{"formula": "a-InGaZnO4 model prepared by cooling at 3 K/ps", "case": "O atom (bonded to 2 In and 1 Zn; 2.87 Å from the defect) at an O vacancy holding two H (charge 0; as two H on metals; the missing O was bonded to 3 Ga; nearest metals Ga at 1.6 Å, Ga at 2.1 Å, Ga at 2.8 Å, Ga at 2.9 Å and Zn at 3.3 Å)", "xc": "r2SCAN", "remark": "not checked against measurements; a learned potential made the glass; includes a lasting rearrangement of the glass; with the core hole its sign may differ", "initial-state O 1s binding-energy shift (relative to its element's mean in the defect-free film) [eV]": -0.27, "initial-state O 1s binding-energy shift (relative to the same atom without the defect) [eV]": -0.40}
{"formula": "β-Si3N4(0001) with 6.0 OH and 6.0 NH per nm²", "case": "reaction N-H* + Mo(NMe2)4 → N-Mo(NMe2)3* + HNMe2 (Mo(NMe2)4 = tetrakis(dimethylamido)molybdenum), 1.50 nm² cell", "xc": "optB88-vdW//r²SCAN+rVV10", "remark": "r2SCAN+rVV10 missed its lab check on barriers; a higher saddle may lie on the way; an unconfirmed saddle; its electronic state is in doubt; the slab has a lower form", "activation barrier (from the adsorbed state) [eV]": 1.17, "transition-state energy (relative to the separated reactants) [eV]": 0.12}
{"formula": "ferroelectric orthorhombic hafnium oxide", "case": "Si(Hf) defect, charge +1, spin 1/2, about C1 symmetry, nucleus: Hf with 7 O at 2.01 to 2.48 Å, 2.48 Å from the atom with the most spin", "xc": "r²SCAN on HSE06 geometries", "remark": "the electron may be partly the host's own", "net spin on the atom (in its Voronoi cell) [electrons]": -0.004}
{"formula": "CH3CH(CH3)CH3(ads) → CH3C(CH3)CH3(ads) + H(ads) on Al-terminated RuAl(100)", "xc": "r²SCAN+rVV10//rev-vdW-DF2", "remark": "the same calculation in rev-vdW-DF2 missed its lab check", "activation barrier from the adsorbed reactant [eV]": 1.61, "energy of the transition state relative to the gas-phase reactant [eV]": 1.23}